Computed values

We ran r2SCAN meta-GGA on Ni replacing Ru at the coincidence heterointerface of RuAl(110) and the Ta-terminated (0001) face of WC-prototype TaN (substituting at the Ru site of greatest compression, areal density one solute per 1.51 nm², 6:10 cell matching, rotation angle 24.7°, TaN in-plane strains of 1.6% and -0.5%) (remark: not checked against measurements; an idealized interface, with no sites tried inside the TaN) and found that its segregation energy relative to a substitutional site in bulk RuAl (negative = favorable segregation) is 0.23 eV.